## CH3C(CH2)OH adsorbed on the Al/Rh-terminated RhAl(110) surface
detailed balance with unit sticking on optB88-vdW//rev-vdW-DF2 results
remark: the same calculation in rev-vdW-DF2 missed its lab check on binding energies
log10 k_des (s⁻¹) at 200 °C: 7.1
log10 k_des (s⁻¹) at 300 °C: 8.9
log10 k_des (s⁻¹) at 400 °C: 10.2

## MoOBr3 adsorbate on Mo3Si(110), Si-terminated
detailed balance with unit sticking on rev-vdW-DF2 results
remark: this method missed its lab check on binding energies; some starts fell apart, so it may be short-lived
log10 k_des (s⁻¹) at 200 °C: -17.9
log10 k_des (s⁻¹) at 300 °C: -11.4
log10 k_des (s⁻¹) at 400 °C: -6.8

## AlH2Cl adsorbed on Al/Co-terminated CoAl(110)
detailed balance with unit sticking on RPBE//rev-vdW-DF2 results
remark: the same calculation in rev-vdW-DF2 missed its lab check on binding energies
log10 k_des (s⁻¹) at 200 °C: -14.8
log10 k_des (s⁻¹) at 300 °C: -9.5
log10 k_des (s⁻¹) at 400 °C: -5.8

## SiF4 on the silicon-terminated IrSi(011) surface, Miller index referred to axes b < a < c
detailed balance with unit sticking on r²SCAN+rVV10//rev-vdW-DF2 results
remark: the same calculation in rev-vdW-DF2 missed its lab check on binding energies
log10 k_des (s⁻¹) at 200 °C: 11.8
log10 k_des (s⁻¹) at 300 °C: 12.2
log10 k_des (s⁻¹) at 400 °C: 12.5

## HCHO adsorbate on Mo5Si3(110), Si-terminated
detailed balance with unit sticking on rev-vdW-DF2 results
remark: this method missed its lab check on binding energies
log10 k_des (s⁻¹) at 200 °C: -1.6
log10 k_des (s⁻¹) at 300 °C: 1.8
log10 k_des (s⁻¹) at 400 °C: 4.1

## CH3NC(CH3)NCH2/Ru(10-11) adsorption system
detailed balance with unit sticking on optB88-vdW//rev-vdW-DF2 results
remark: the same calculation in rev-vdW-DF2 missed its lab check on binding energies
log10 k_des (s⁻¹) at 200 °C: -20.0
log10 k_des (s⁻¹) at 300 °C: -13.3
log10 k_des (s⁻¹) at 400 °C: -8.5

## atomic Zn on Co(0001)
detailed balance with unit sticking on optB88-vdW//rev-vdW-DF2 results
remark: the same calculation in rev-vdW-DF2 missed its lab check on binding energies
log10 k_des (s⁻¹) at 200 °C: -0.4
log10 k_des (s⁻¹) at 300 °C: 2.0
log10 k_des (s⁻¹) at 400 °C: 3.7

## BCl3 adsorbed on Ni(111)
detailed balance with unit sticking on optB88-vdW//rev-vdW-DF2 results
remark: the same calculation in rev-vdW-DF2 missed its lab check on binding energies
log10 k_des (s⁻¹) at 200 °C: 5.0
log10 k_des (s⁻¹) at 300 °C: 6.9
log10 k_des (s⁻¹) at 400 °C: 8.2

## SiO adsorbed on Ir(211)
detailed balance with unit sticking on optB88-vdW//rev-vdW-DF2 results
remark: the same calculation in rev-vdW-DF2 missed its lab check on binding energies
log10 k_des (s⁻¹) at 200 °C: -22.7
log10 k_des (s⁻¹) at 300 °C: -15.8
log10 k_des (s⁻¹) at 400 °C: -11.0

## AlH2F adsorbed on the Al/Ni-terminated NiAl(110) surface
detailed balance with unit sticking on rev-vdW-DF2 results
remark: this method missed its lab check on binding energies
log10 k_des (s⁻¹) at 200 °C: -3.4
log10 k_des (s⁻¹) at 300 °C: 0.1
log10 k_des (s⁻¹) at 400 °C: 2.6

## HCN adsorbed on the Si/Ti-terminated Ti5Si3(0001) surface
detailed balance with unit sticking on optB88-vdW//rev-vdW-DF2 results
remark: the same calculation in rev-vdW-DF2 missed its lab check on binding energies; its magnetic state may differ from rev-vdW-DF2's; the program warned about an electronic state
log10 k_des (s⁻¹) at 200 °C: -25.4
log10 k_des (s⁻¹) at 300 °C: -17.9
log10 k_des (s⁻¹) at 400 °C: -12.7

## I_ad on the Si-terminated surface of (210)-oriented TiSi (cell edges b < c < a)
detailed balance with unit sticking on rev-vdW-DF2 results
remark: this method missed its lab check on binding energies
log10 k_des (s⁻¹) at 200 °C: -14.7
log10 k_des (s⁻¹) at 300 °C: -9.7
log10 k_des (s⁻¹) at 400 °C: -6.2